Calculated properties

- Ba₂TlNaBr₆ (R3, no. 146): r2SCAN+rVV10 nearest neighbours (Na–Br) 2.95 Å, nearest neighbours (Ba–Br) 3.17 Å, nearest neighbours (Tl–Br) 3.20 Å
- Al₄Ga₂Ca (P4₂/mnm, no. 136): DFT (r2SCAN) nearest neighbours (Ga–Al) 2.58 Å, nearest neighbours (Ca–Ga) 3.15 Å